{"formula": "AlCuNiNb", "sg": "P6₃mc, No. 186", "xc": "DFT-r2SCAN", "average DOS within approximately ±0.2 eV of the Fermi level [states/eV per atom]": 0.482}